formula, system, theory, remark, thermodynamic charge-state transition energy (+1/0) measured from the valence band top of 4H-SiC [eV]
P on Si's site near the interface of nitrided SiO2 on the polar faces of 4H-SiC, "3.3 Å inside 4H-SiC at interface 1 with nitrided SiO2 (Si face, (0001))", DFT-HSE06, one site in one model; one charge is only metastable; this method missed its lab check, 3.17